Calculations on the (1 0 2) ordered Hg<sub>0.5</sub>Zn<sub>0.5</sub>S surface (I-42d, tetragonal) with r2SCAN+rVV10 yield a surface energy σ of 0.51 J/m².
With r²SCAN, we obtain for KBa<sub>5</sub>Ni<sub>6</sub>O<sub>18</sub> (P-62m, hexagonal) a formation energy of -1.80 eV per atom.
Calculations on Pb<sub>5</sub>O<sub>4</sub> (F-43m, cubic) with r2SCAN+rVV10 yield a magnetization M of 0.00 μB per atom.
With r2SCAN+rVV10, we obtain for LaBiZnO<sub>4</sub> (P2<sub>1</sub>2<sub>1</sub>2<sub>1</sub>, orthorhombic) a mass density of 7.46 g/cm3, a signed distance to the hull of all other phases (positive above) of 60 meV/atom and an atomisation energy per atom of 5.10 eV per atom.
Calculations on NiInGe (F-43m, cubic) with r²SCAN yield a magnetization M of 0.00 μB per atom.
With r2SCAN+rVV10, we obtain for Sc<sub>2</sub>SbTe<sub>3</sub> (P-3m1, trigonal) an average volume per atom of 30.4 Å³ per atom.
With r²SCAN, we obtain for LiLaGe (P-62m, hexagonal) (spin polarization neglected) a modulus of elasticity in shear of 35 GPa and a Young's modulus E of 85.9 GPa.
With r²SCAN, we obtain for InTiO (C2, monoclinic) a calculated band-gap energy of 0.00 eV.